First-principles data

DFT-r2SCAN run on LaMn4Si2 [Cmmm, No. 65] finished: principal component of the electric field gradient at the lanthanum site = 1.32 ×10²¹ V/m², La quadrupolar asymmetry parameter ηQ = 0.34, modulus of the lanthanum nuclear quadrupole coupling e²Qq/h = 6.56 MHz, highest ν_NQR(La) = 1.39 MHz, principal component of the electric field gradient at the silicon site = 3.08 ×10²¹ V/m², Si quadrupolar asymmetry parameter ηQ = 0.03
DFT-r2SCAN run on Mg2AuN [R-3m, No. 166] finished: nearest-neighbour bond length d(Mg–N) = 2.11 Å, nearest-neighbour bond length d(Mg–Au) = 2.90 Å
DFT-r2SCAN run on WNi4Rh [C2/m, No. 12] finished: principal component of the electric field gradient at the tungsten site = 3.83 ×10²¹ V/m², W quadrupolar asymmetry parameter ηQ = 0.48, principal component of the electric field gradient at the rhodium site = 4.74 ×10²¹ V/m², Rh quadrupolar asymmetry parameter ηQ = 0.19
DFT-r2SCAN run on AgAu6In2 [P4_2/mnm, No. 136] (remark: metallic, and in good metals electrons carry most of the heat) finished: ratio of bulk modulus to shear modulus = 6.12, longitudinal wave speed cL = 3.16 km s⁻¹, speed of sound (transverse waves) = 1.16 km s⁻¹, Debye sound velocity vD = 1.31 km s⁻¹, θD = 149 K, κ_min = 0.44 W/(m K)
DFT-r2SCAN run on ScInF4 [C2/c, No. 15] finished: stiffness coefficient c11 = 58.8 GPa, stiffness coefficient c12 = 11.2 GPa, stiffness coefficient c13 = 16.2 GPa, stiffness coefficient c22 = 43.3 GPa, stiffness coefficient c23 = 18.5 GPa, stiffness coefficient c33 = 46.9 GPa
DFT-r2SCAN run on TlFe2S2 [Cmcm, No. 63] finished: calculated smallest direct gap = 0.32 eV, calculated energy gap including spin-orbit interaction = 0.21 eV
DFT-r2SCAN run on LiSrScS3 [P21/m] finished: principal component of the electric field gradient at the lithium site = 0.05 ×10²¹ V/m², Li quadrupolar asymmetry parameter ηQ = 0.02, modulus of the lithium nuclear quadrupole coupling e²Qq/h = 0.049 MHz, highest ν_NQR(Li) = 0.024 MHz, principal component of the electric field gradient at the strontium site = 2.19 ×10²¹ V/m², Sr quadrupolar asymmetry parameter ηQ = 0.78
r2SCAN+rVV10 run on P2Se [Cm] finished: CBM effective mass = 0.58 m_0
DFT-r2SCAN run on Rh2Sb [Pnma, No. 62] finished: formation energy from the elements = -0.37 eV atom⁻¹
r2SCAN+U run on UNp2F11 [Ibam, No. 72] finished: modulus of the U atomic spin moment with SO coupling = 1.63 μB, modulus of the Np atomic spin moment with SO coupling = 2.86 μB, total spin moment (SOC included) = 8.63 μB per formula unit
DFT-r2SCAN run on Sc4SnCSb [Cmcm, No. 63] finished: imaginary dielectric function ε2 (interband only) at 0.5 eV = 17, imaginary dielectric function ε2 (interband only) at 0.75 eV = 16, imaginary dielectric function ε2 (interband only) at 1 eV = 20, imaginary dielectric function ε2 (interband only) at 1.25 eV = 15, imaginary dielectric function ε2 (interband only) at 1.5 eV = 13, imaginary dielectric function ε2 (interband only) at 2 eV = 16
r2SCAN+U run on Sr2FeSnO6 [P4/mmm, No. 123] finished: resistivity–mean free path product along the worst axis = 46.8 ×10⁻¹⁶ Ω m², current spin polarization = 100 %
DFT-r2SCAN run on CaAu2O4 [I4_1/a, No. 88] finished: modulus of rigidity (G) = 53.2 GPa, elastic modulus = 138 GPa, Poisson ratio (ν) = 0.30, crystallographic density Dx = 9.09 g cm⁻³, modulus of hydrostatic compression = 113 GPa, universal anisotropy index A^U = 0.54
DFT-r2SCAN run on Hf4BiSbAs2 [P-6m2, No. 187] finished: formation energy from the elements = -0.82 eV atom⁻¹
DFT-r2SCAN run on CrHfN [P4/nmm, No. 129] finished: per-atom electron population of the occupied Cr(3d) states = 5.0, occupied Cr 3d band centre relative to EF = -2.53 eV, per-atom electron population of the occupied Hf(5d) states = 2.5, occupied Hf 5d band centre relative to EF = -4.23 eV, per-atom electron population of the occupied N(2p) states = 4.1, occupied N 2p band centre relative to EF = -5.58 eV
DFT-r2SCAN run on Sr2Ca3Mg4 [P-3m1, No. 164] finished: real part ε1 of the complex permittivity for 633 nm light = -7.2, Im(ε) at 633 nm = 7.1
DFT-r2SCAN run on MgCuGa [Pnma, No. 62] finished: Drude plasma frequency = 5.82 eV, √⟨v_F²⟩ = 8.52 ×10⁵ m/s, product of resistivity and mean free path = 13.0 ×10⁻¹⁶ Ω m², plasma frequency along the direction where it is lowest = 5.18 eV, plasma frequency along the direction where it is highest = 6.37 eV, resistivity × MFP along the best axis = 10.8 ×10⁻¹⁶ Ω m²
DFT-HSE06 run on CsRbBeF4 [P2_1/m, No. 11] finished: calculated electronic band gap = 8.71 eV
r2SCAN+rVV10 run on C8H24Cl2CuN4O8 [P-1, No. 2] finished: nearest-neighbour bond length d(N–H) = 1.02 Å, nearest-neighbour bond length d(H–C) = 1.09 Å, nearest-neighbour bond length d(O–Cl) = 1.44 Å, nearest-neighbour bond length d(N–C) = 1.48 Å, nearest-neighbour bond length d(N–Cu) = 1.97 Å
DFT-r2SCAN run on BaRhAgSn2 [I-4m2] finished: mean imaginary dielectric constant ε₂ due to interband transitions at wavelengths of 800 to 2500 nm = 17
DFT-r2SCAN run on NiIr2Zn [C2/m, No. 12], 193Ir Mössbauer parameters finished: Ir IS vs. Ir metal = 0.21 mm/s
DFT-r2SCAN run on Mo2Pd3Pt2 [C2/m] finished: σ_abs/V for a small spherical nanoparticle in water at λ = 400–700 nm = 8.5 μm²/μm³, σ_abs/V for a small spherical nanoparticle in water at λ = 700–1350 nm = 2.7 μm²/μm³
DFT-HSE06 run on Ag2HfF6 [P21/c] finished: calculated electronic band gap = 4.41 eV
DFT-r2SCAN run on Zr4Ir2N [Fd-3m, No. 227] finished: Drude plasma frequency = 2.15 eV, √⟨v_F²⟩ = 2.09 ×10⁵ m/s, product of resistivity and mean free path = 23.9 ×10⁻¹⁶ Ω m²